Computed values

Compound; Space group; Method; Excess of the least direct gap over the band gap by DD-r2SCANH [eV]
NaRhPbH6; F-43m; DD-r2SCANH with spin-orbit coupling; 0.31
Na2MgSiO4; Pc; DD-r2SCANH; 0.11